First-principles data

When Ag3 Ca2 Y1 in Cmmm, #65 is calculated with r2SCAN meta-GGA, the shortest Y–Ag bond length is 3.07 Å and the shortest Ca–Ag bond length is 3.16 Å.